Simulation summary

In2SeS [P3m1], sheet, 2 layers by PBE+D3(BJ) => ionization energy 5.75 eV
TiCu2Al [P4mm], (110) surface, 6.2 Å film by PET-OMAD-S (machine-learned potential) => surface energy 1.70 J/m2